r²SCAN ΔSCF run on amorphous mixed oxide of indium, gallium and zinc in the atomic proportions 2:3:1, O atom (neighbours In at 2.04 Å (which has 5 O), In at 2.08 Å (6 O), In at 2.11 Å (6 O); 2.63 Å from the defect) at interstitial H (charge -1; as H on metal; nearest metals In at 1.8 Å, In at 2.1 Å, Ga at 2.9 Å, In at 3.0 Å and Ga at 3.4 Å) (remark: not checked against measurements; a learned potential made the glass; usually not the lowest form at this charge; without the cell's charged background, about 0.2 eV higher per unit of positive charge) finished: O 1s core-level shift (CLS) from the mean O binding energy in the pristine film = -0.87 eV
r²SCAN+rVV10 run on wurtzite AlN containing 41.7 at.% scandium relative to total cations, (0001) film at +3% biaxial strain, one quasi-random Al28Sc20N48 cell, lowest unconstrained path found for polarization reversal in 48 formula units (remark: not checked against measurements) finished: switching barrier Eb = 23.0 meV per formula unit
rev-vdW-DF2 run on antiparallel-stacked HfS2 bilayer in the AbC AcB configuration, at -4% biaxial strain, sites lettered from the bottom, anions in capitals (remark: not checked against measurements) finished: energy of the valence band top measured from the vacuum level above = -6.062 eV, CBM vs. vacuum (top surface) = -5.537 eV
rev-vdW-DF2 on r²SCAN+rVV10 geometries run on non-crystalline HfO2, reaction Hf-O + NH3 → Hf-NH2 + H-O of one molecule with one Hf-O bond, at one 2.25 Å bond picked as typical, with the attacked Hf bonded to 6 O, and the leaving O to 3 Hf at angles of 106° and 140° to the bond (remark: not checked against measurements; a learned potential made the glass; other bonds change too; the search is unsure in glasses with a metal) finished: pre-reaction complex (PRC) formation energy from the free gas molecule and the empty glass host = 0.86 eV
rev-vdW-DF2 run on CHCHCHCHCHCH2CHC* → CHCHCHCHCHCHCHC* + H* on the Al-terminated θ-CuAl2(001) surface (remark: this method missed its lab check) finished: activation energy from the adsorbed reactant = 1.03 eV
r²SCAN ΔSCF run on amorphous In-Ga-Zn oxide (In:Ga:Zn = 1:3:6), In atom (with a share of the trapped electrons; neighbours O at 2.09, 2.20, 2.20 and 2.26 Å; nearest metal Zn at 2.61 Å; 4.48 Å from the defect) at interstitial H (charge -1; as a hydroxyl; nearest metals Zn at 2.4 Å, Zn at 2.4 Å, Zn at 2.6 Å, Ga at 2.7 Å and Ga at 2.8 Å) (remark: not checked against measurements; a learned potential made the glass; metals trap two of the electrons, and in HSE06 such forms are almost never as stable as charge +1; includes a lasting rearrangement of the glass; without the cell's charged background, about 0.2 eV higher per unit of positive charge) finished: In 3d core-level shift (CLS) from the mean In binding energy in the pristine film = -0.21 eV
ωB97X-D3(BJ) run on gaseous AsCl2(OEt), name: dichloro(ethoxy)arsine finished: central atom–ligand distance d(As–Cl) = 2.181 angstrom, As–O distance = 1.739 angstrom, Cl–As–Cl angle = 97 °, Cl-As-O bond angle = 100 °
HSE06 hybrid DFT run on beta-silicon nitride (P63/m, No. 176), C_{Si}-O_{N} complex, charge -2, spin 1/2, on the N site with 3 Si at a mean 1.74 Å, about C1 symmetry, nucleus: Si with 4 N at 1.72 to 1.77 Å, 3.04 Å from the atom with the most spin (remark: the isotropic part lacks core polarization) finished: eigenvalue of A(²⁹Si) closest to zero = -15.0 MHz, median-magnitude eigenvalue of A(²⁹Si) = -15.4 MHz, largest-magnitude principal value of the ²⁹Si hyperfine tensor = -23.1 MHz
r²SCAN+rVV10//rev-vdW-DF2 run on Ti(NH)I(ads) → TiI(ads) + NH(ads) on mixed-terminated (N/Ti) TiN(100) (remark: the same calculation in rev-vdW-DF2 missed its lab check) finished: activation energy from the adsorbed reactant = 2.60 eV
r²SCAN+rVV10//rev-vdW-DF2 run on Mo(CH2CHCH2)4 + O → Mo(CH2CHCH2)3(CH2CHCH) + OH reaction with all species adsorbed on Mo(110) (remark: this method puts whole depositions too far uphill) finished: ΔE_rxn (species adsorbed separately) = -3.50 eV
PBE0-D3(BJ)//ωB97X-D3(BJ) run on the gas-phase ion-pair formation e⁻ + Ge(vinyl)3 → Ge(vinyl)2⁺ + C2H3⁻ + e⁻ (remark: not checked against measurements) finished: thermochemical threshold at 0 K = 9.55 eV
LAK on r²SCAN geometries run on amorphous InGaZnO4 of low density (5.24 g/cm³), O atom (neighbours Zn at 1.93 Å (which has 4 O), Zn at 2.09 Å (4 O), In at 2.14 Å (5 O), In at 2.17 Å (5 O); 2.39 Å from the defect) at interstitial H (charge 0; as H on metal; nearest metals Zn at 1.7 Å, Zn at 2.3 Å, Zn at 2.9 Å, Ga at 3.1 Å and In at 3.4 Å) (remark: a learned potential made the glass; this form is never the stable one in HSE06) finished: A_iso(¹⁷O) = -45.8 MHz, ¹⁷O HFC tensor principal value of least magnitude = -28.9 MHz, principal ¹⁷O hyperfine coupling constant of intermediate magnitude = -29.4 MHz, oxygen-17 principal hyperfine parameter A of largest magnitude = -79.3 MHz